DFT results

crystal & symmetry & method & result \\
\hline
cubic AgTe3 & Im-3m & r2SCAN+rVV10 & free-carrier plasma energy without interband screening 6.81 eV; energy of the lowest-lying plasmon 2.89 eV; width Δ(ħω) of the transparency band above the plasmon 0.00 eV; localized surface plasmon resonance quality factor −ε1/ε2 at 633 nm 3.8; absorptance averaged over the solar spectrum in the opaque limit 18 %; visible light transmission (VLT) through a 10 nm film 54 % \\
hexagonal InRhEr & P-62m & DFT-r2SCAN & free-carrier plasma energy without interband screening 3.43 eV; minimum unscreened ħω_p over polarizations 2.94 eV; energy of the lowest-lying plasmon 13.63 eV; localized surface plasmon resonance quality factor −ε1/ε2 at 633 nm 0.07; absorptance averaged over the solar spectrum in the opaque limit 40 %; visible light transmission (VLT) through a 10 nm film 31 % \\
cubic SnGaAu & F-43m & DFT-r2SCAN & free-carrier plasma energy without interband screening 7.00 eV; energy of the lowest-lying plasmon 13.51 eV; localized surface plasmon resonance quality factor −ε1/ε2 at 633 nm 0.54; absorptance averaged over the solar spectrum in the opaque limit 27 %; visible light transmission (VLT) through a 10 nm film 13 %; average imaginary part of the interband relative permittivity (800–2500 nm) 33 \\
tetragonal Ga4InCu3La2 & P-4m2 & DFT-r2SCAN & free-carrier plasma energy without interband screening 4.64 eV; minimum unscreened ħω_p over polarizations 3.65 eV; energy of the lowest-lying plasmon 13.24 eV; localized surface plasmon resonance quality factor −ε1/ε2 at 633 nm 0.13; absorptance averaged over the solar spectrum in the opaque limit 41 %; visible light transmission (VLT) through a 10 nm film 26 % \\
monoclinic Ag5TeS6 & C2/m & DFT-r2SCAN & free-carrier plasma energy without interband screening 3.24 eV; minimum unscreened ħω_p over polarizations 2.75 eV; energy of the lowest-lying plasmon 17.22 eV; absorptance averaged over the solar spectrum in the opaque limit 50 %; visible light transmission (VLT) through a 10 nm film 35 %; width of the hyperbolic frequency range 0.00 eV \\
orthorhombic ordered In1.5Ga4.5Sn & Immm & DFT-r2SCAN & free-carrier plasma energy without interband screening 6.14 eV; minimum unscreened ħω_p over polarizations 5.00 eV; energy of the lowest-lying plasmon 12.88 eV; localized surface plasmon resonance quality factor −ε1/ε2 at 633 nm 1.4; absorptance averaged over the solar spectrum in the opaque limit 15 %; visible light transmission (VLT) through a 10 nm film 9 % \\
monoclinic Ga3Pd4Mg2 & C2/m & DFT-r2SCAN & free-carrier plasma energy without interband screening 5.99 eV; minimum unscreened ħω_p over polarizations 5.10 eV; energy of the lowest-lying plasmon 14.15 eV; localized surface plasmon resonance quality factor −ε1/ε2 at 633 nm 0.96; absorptance averaged over the solar spectrum in the opaque limit 31 %; visible light transmission (VLT) through a 10 nm film 41 % \\
Ca5In4Ge & P4/mmm & DFT-r2SCAN & free-carrier plasma energy without interband screening 5.56 eV; minimum unscreened ħω_p over polarizations 4.97 eV; energy of the lowest-lying plasmon 11.65 eV; localized surface plasmon resonance quality factor −ε1/ε2 at 633 nm 1.1; absorptance averaged over the solar spectrum in the opaque limit 31 %; visible light transmission (VLT) through a 10 nm film 41 % \\
hexagonal Ni4LaB & P6/mmm & DFT-r2SCAN & free-carrier plasma energy without interband screening 3.36 eV; minimum unscreened ħω_p over polarizations 2.37 eV; localized surface plasmon resonance quality factor −ε1/ε2 at 633 nm 0.06; absorptance averaged over the solar spectrum in the opaque limit 40 %; visible light transmission (VLT) through a 10 nm film 20 %; average imaginary part of the interband relative permittivity (800–2500 nm) 41 \\
tetragonal Zn9Cu2La & I4_1/amd & DFT-r2SCAN & free-carrier plasma energy without interband screening 3.78 eV; minimum unscreened ħω_p over polarizations 3.20 eV; energy of the lowest-lying plasmon 12.45 eV; localized surface plasmon resonance quality factor −ε1/ε2 at 633 nm 0.27; absorptance averaged over the solar spectrum in the opaque limit 34 %; visible light transmission (VLT) through a 10 nm film 14 % \\
MnNi2Ga2 & P-3m1 & DFT-r2SCAN & free-carrier plasma energy without interband screening 5.73 eV; minimum unscreened ħω_p over polarizations 5.54 eV; energy of the lowest-lying plasmon 15.01 eV; localized surface plasmon resonance quality factor −ε1/ε2 at 633 nm 0.16; absorptance averaged over the solar spectrum in the opaque limit 41 %; visible light transmission (VLT) through a 10 nm film 36 % \\
monoclinic CuSc3Si3 & C2/m & DFT-r2SCAN & free-carrier plasma energy without interband screening 2.08 eV; minimum unscreened ħω_p over polarizations 1.66 eV; energy of the lowest-lying plasmon 16.12 eV; absorptance averaged over the solar spectrum in the opaque limit 49 %; visible light transmission (VLT) through a 10 nm film 26 %; width of the hyperbolic frequency range 0.00 eV \\
tetragonal AgHfGe & I4/mmm & DFT-r2SCAN & free-carrier plasma energy without interband screening 4.04 eV; minimum unscreened ħω_p over polarizations 3.41 eV; energy of the lowest-lying plasmon 14.26 eV; absorptance averaged over the solar spectrum in the opaque limit 49 %; visible light transmission (VLT) through a 10 nm film 27 %; width of the hyperbolic frequency range 0.00 eV \\
rhombohedral Zn4Au3Ag & R-3m & DFT-r2SCAN & free-carrier plasma energy without interband screening 8.78 eV; minimum unscreened ħω_p over polarizations 8.46 eV; energy of the lowest-lying plasmon 11.54 eV; localized surface plasmon resonance quality factor −ε1/ε2 at 633 nm 1.3; absorptance averaged over the solar spectrum in the opaque limit 18 %; visible light transmission (VLT) through a 10 nm film 32 % \\
tetragonal Al2Cu4Ba & I4/mcm & DFT-r2SCAN & free-carrier plasma energy without interband screening 4.22 eV; minimum unscreened ħω_p over polarizations 3.90 eV; energy of the lowest-lying plasmon 10.61 eV; localized surface plasmon resonance quality factor −ε1/ε2 at 633 nm 0.33; absorptance averaged over the solar spectrum in the opaque limit 37 %; visible light transmission (VLT) through a 10 nm film 37 % \\
rhombohedral Au4Mg2YBa & R-3m & DFT-r2SCAN & free-carrier plasma energy without interband screening 4.42 eV; minimum unscreened ħω_p over polarizations 2.83 eV; energy of the lowest-lying plasmon 9.05 eV; localized surface plasmon resonance quality factor −ε1/ε2 at 633 nm 0.66; absorptance averaged over the solar spectrum in the opaque limit 34 %; visible light transmission (VLT) through a 10 nm film 40 % \\
tetragonal Ga7RhBa2 & P-4m2 & DFT-r2SCAN & free-carrier plasma energy without interband screening 3.76 eV; minimum unscreened ħω_p over polarizations 2.68 eV; energy of the lowest-lying plasmon 11.93 eV; localized surface plasmon resonance quality factor −ε1/ε2 at 633 nm 0.39; absorptance averaged over the solar spectrum in the opaque limit 39 %; visible light transmission (VLT) through a 10 nm film 23 % \\
tetragonal GaPtTi2 & P4/mmm & DFT-r2SCAN & free-carrier plasma energy without interband screening 3.51 eV; minimum unscreened ħω_p over polarizations 2.80 eV; energy of the lowest-lying plasmon 13.58 eV; localized surface plasmon resonance quality factor −ε1/ε2 at 633 nm 0.05; absorptance averaged over the solar spectrum in the opaque limit 39 %; visible light transmission (VLT) through a 10 nm film 24 % \\
orthorhombic AlPd4Ac & Cmmm & DFT-r2SCAN & free-carrier plasma energy without interband screening 3.66 eV; minimum unscreened ħω_p over polarizations 3.25 eV; energy of the lowest-lying plasmon 11.72 eV; localized surface plasmon resonance quality factor −ε1/ε2 at 633 nm 0.30; absorptance averaged over the solar spectrum in the opaque limit 38 %; visible light transmission (VLT) through a 10 nm film 26 % \\
tetragonal CdRu4Sc5 & P4/mmm & DFT-r2SCAN & free-carrier plasma energy without interband screening 5.51 eV; minimum unscreened ħω_p over polarizations 5.23 eV; energy of the lowest-lying plasmon 11.25 eV; absorptance averaged over the solar spectrum in the opaque limit 42 %; visible light transmission (VLT) through a 10 nm film 31 %; width of the hyperbolic frequency range 0.00 eV \\
Sc3HfCu4 & R-3m & DFT-r2SCAN & free-carrier plasma energy without interband screening 4.49 eV; minimum unscreened ħω_p over polarizations 4.35 eV; energy of the lowest-lying plasmon 13.33 eV; localized surface plasmon resonance quality factor −ε1/ε2 at 633 nm 0.19; absorptance averaged over the solar spectrum in the opaque limit 43 %; visible light transmission (VLT) through a 10 nm film 46 % \\
CaZrCo4P4 & P4/mmm & DFT-r2SCAN & free-carrier plasma energy without interband screening 3.63 eV; minimum unscreened ħω_p over polarizations 3.41 eV; energy of the lowest-lying plasmon 20.09 eV; absorptance averaged over the solar spectrum in the opaque limit 49 %; visible light transmission (VLT) through a 10 nm film 30 %; width of the hyperbolic frequency range 0.00 eV \\
cubic InAuPdY & F-43m & DFT-r2SCAN & free-carrier plasma energy without interband screening 5.95 eV; energy of the lowest-lying plasmon 12.02 eV; localized surface plasmon resonance quality factor −ε1/ε2 at 633 nm 1.4; absorptance averaged over the solar spectrum in the opaque limit 30 %; visible light transmission (VLT) through a 10 nm film 53 %; average imaginary part of the interband relative permittivity (800–2500 nm) 36 \\
PtInGa & P-62m & DFT-r2SCAN & free-carrier plasma energy without interband screening 5.76 eV; minimum unscreened ħω_p over polarizations 5.61 eV; energy of the lowest-lying plasmon 14.02 eV; localized surface plasmon resonance quality factor −ε1/ε2 at 633 nm 1.0; absorptance averaged over the solar spectrum in the opaque limit 25 %; visible light transmission (VLT) through a 10 nm film 28 % \\